When the reaction GeH4(g) → GeH3* + H* (dissociative adsorption; GeH3 goes to the Ga atom and H to the As atom) at two bonded surface atoms (bare Ga and bare As) on adsorbate-free GaAs(110) (1.35 nm² supercell) is calculated with r²SCAN+rVV10, the Bader charge of the reacting As atom at the transition state is -0.53 e, the Bader charge of the reacting Ga atom at the transition state is 0.68 e, the Bader charge of the reacting Ge atom at the transition state is 0.94 e and the Bader charge of the reacting H atom at the transition state is -0.21 e.